Computed values

Compound	Symmetry	Theory	Remark	E$_f$ [eV atom⁻¹]
In2Ga4AsN3Sb2	P1	r²SCAN	-	-0.1
Au$_2$Si$_2$Y	No. 139	vdW-DF3-opt1	-	-0.6
Al$_4$CaO$_8$Sr	No. 6	r²SCAN+rVV10	-	-3.3
Mg2Zn3S5	I4/mmm	MACE-MPA-0 (machine-learned potential)	-	-0.9
BaLa$_4$O$_{10}$SrZn$_2$	No. 97	GGA-PBEsol	-	-2.9
SrCaO2	R-3m	DFT-LDA	doubtful: it includes the strain energy of another functional's geometry	-3.2
SrGaAlTe4	P4/nbm	PET-OMat-S+D3(BJ) (machine-learned potential)	-	-0.8
Ga$_2$YZn$_2$	No. 139	N12	-	-0.5
AsNa$_3$Sb$_2$Sr$_3$	No. 189	PBEsol+D3(BJ)	-	-0.9
Hg$_3$SeTe$_2$	No. 25	rev-vdW-DF2	-	-0.2
Cs2CoS2F	P-3m1	r²SCAN+rVV10	-	-1.5
ScPtF6	P-1	GGA-PBEsol	-	-2.5
Hf$_2$N$_2$VZr	No. 6	SevenNet-l3i5 (machine-learned potential)	-	-1.1
Ga$_3$Li$_3$Pd$_2$PtZr$_3$	No. 44	PET-OMat-S+D3(BJ) (machine-learned potential)	-	-0.8
CsIrO2	P-3m1	GGA-PBEsol	-	-0.8
BCuPt$_2$	No. 164	SevenNet-0 (machine-learned potential)	doubtful: it relaxed to a cell whose proportions differ from the given one's by over 8%	-0.1